compound & space group & functional & result \\
\hline
rhombohedral Cr1 Mn3 W2 & R$\bar{3}$m & r²SCAN & states at the Fermi level 0.82 per eV per atom \\
orthorhombic Ga2 La6 Si1 & Immm & r²SCAN & electrons per atom (filled shells, La 5d) 2.1; band centre from the Fermi level (filled shells, La 5d) -1.23 eV; electrons per atom (filled shells, La 4f) 0.1; band centre from the Fermi level (filled shells, La 4f) -0.82 eV; electrons per atom (filled shells, Ga 4s) 1.1; band centre from the Fermi level (filled shells, Ga 4s) -5.73 eV \\